Simulation summary

Q: What does BEEF-vdW give for LiAgMoO4 in I-4?
A: The wavenumber of the lowest-lying optical phonon at the Brillouin zone centre (negative if imaginary) is 63.48 1/cm.

Q: What does PBEsol give for Sn₅GeSi₃C in Cm?
A: The cell volume per atom is 24.6 Å^3/atom.

Q: What does PET-OMat-S (machine-learned potential) give for HfTi2Fe6Sn3 in Immm?
A: The enthalpy of formation is -0.27 eV/atom.

Task: estimate the r2SCAN result for Mg₂Hg₂Se₃Te in R3m (-1% (112̄0) biaxial strain) (remark: without LO-TO splitting).
Answer: top zone-centre optical mode 315 1/cm